Simulation summary

Formula; System; Functional; Remark; Specific resistance added to the clean boundary's [fΩ m²]; Specific resistance [fΩ m²]; Mean electron reflection probability [%]; Landauer conductance per area [×10¹⁵ S/m²]
fcc Ir Σ5(001) twist GB with Ti solute; Ir-site substitution, solute areal density 1.35 nm⁻²; r2SCAN + Landauer transport; "this method missed its lab check on pure metals' clean boundaries; may not be converged"; 0.075; 0.679; 57.9; 0.8531
symmetric Σ5 [001] tilt grain boundary on the (210) plane of CsCl-type RuAl containing Ti in place of Al; solute concentration per unit boundary area: 0.84 nm⁻²; LAK + Landauer transport; "the same calculation in r2SCAN missed its lab check on pure metals' clean boundaries; the solute hardly binds there; the solute's site lies off the boundary plane; may not be converged"; 0.050; 2.00; 72.6; 0.3637
O-decorated Σ3 (112)[1-10] coherent twin boundary of bcc W; interstitially segregated, 1.36 solute atoms per square nanometre; LAK + Landauer transport; "the same calculation in r2SCAN missed its lab check on pure metals' clean boundaries; the functionals differ widely on the added resistance; may not be converged"; 0.14; 1.25; 47.7; 0.3822
Σ27 (115)[1-10] symmetric tilt GB in fcc Cu containing Mo; Cu-site substitution, solute areal density 1.0 nm⁻²; LDA + Landauer transport; "the same calculation in r2SCAN missed its lab check on pure metals' clean boundaries; may depend on the cell's size; what a magnetic solute adds depends strongly on the functional; the functionals differ on the solute's moment; may not be converged; the boundary changed form in its last relaxation; its magnetic state is unsure"; 0.301; 0.419; 32.2; 0.7681
Ag at the Σ17 (530)[001] symmetric tilt grain boundary in bcc Mo; substituting for Mo, 3.46 solute atoms per nm²; PBEsol + Landauer transport; "the same calculation in r2SCAN missed its lab check on pure metals' clean boundaries; may not be converged"; 0.069; 0.880; 52.1; 0.5920
Mn on the Si site at the (101) twin boundary in MnP-type NiSi; solute concentration per unit boundary area: 0.99 nm⁻²; PBEsol + Landauer transport; "the same calculation in r2SCAN missed its lab check on pure metals' clean boundaries; a lower structure may exist; what a magnetic solute adds depends strongly on the functional; may not be converged"; 0.44; 2.04; 56.4; 0.2759
Σ5 (310) symmetric tilt grain boundary about the [001] axis in L12 Al3Sc, with Ru substituting for Al; solute concentration per unit boundary area: 1.89 nm⁻²; PBEsol + Landauer transport; "the same calculation in r2SCAN missed its lab check on pure metals' clean boundaries; may not be converged"; -0.11; 1.65; 48.9; 0.2969